1. Im-3m Na(100) on P63/mcm Y5Si3(10-10): r2SCAN+rVV10 work of separation W$_{sep}$ 0.944 J/m^2, shortest film–substrate distance 2.96 angstrom, work function of the film minus that of the substrate -0.323 eV